According to r²SCAN-D4//ωB97X-D3(BJ), the gas-phase dissociative ionization e⁻ + Si(iPr)Cl2 → SiCl2 + iPr⁺ + 2 e⁻ (remark: not checked against measurements) has a thermodynamic threshold (T = 0 K) of 9.22 eV.